## Rb3Ge4 in P-4, (100) surface
r²SCAN results
E_surf: 0.14 J/m²